Computed values

At the HSE06 level, SrEuCu2As2 in P-3m1 shows a maximum spin magnetic moment on a single atom of 6.972 μ_B.